tetragonal Zr<sub>2</sub>Pd<sub>2</sub>CuAuIn<sub>2</sub> (P-4m2, #115)
functional: r²SCAN
density of states at the Fermi level: 0.39 per eV per atom

tetragonal Er-Au compound ErAu<sub>2</sub> (I4/mmm, #139)
functional: r²SCAN
density of states at the Fermi level: 0.32 per eV per atom

monoclinic HfZrTiNi<sub>2</sub>Pd<sub>2</sub>As<sub>4</sub> (Pm, #6)
functional: r²SCAN
density of states at the Fermi level: 0.16 per eV per atom

monoclinic KBr<sub>2</sub>Cl<sub>6</sub> (C2/c, #15)
functional: r2SCAN+rVV10
density of states at the Fermi level: 0.45 per eV per atom

Ba4In3Sn (Pmm2)
functional: r²SCAN
density of states at the Fermi level: 0.62 per eV per atom

rhombohedral Nb-Cu compound Nb<sub>6</sub>Cu<sub>7</sub> (R-3m, #166)
functional: r²SCAN
density of states at the Fermi level: 0.73 per eV per atom

Mn4GeSe8 (F-43m)
functional: r²SCAN
density of states at the Fermi level: 0.35 per eV per atom

tetragonal Ti-Ru-Pd compound Ti<sub>3</sub>Ru<sub>2</sub>Pd (P4/mmm, #123)
functional: r²SCAN
density of states at the Fermi level: 0.89 per eV per atom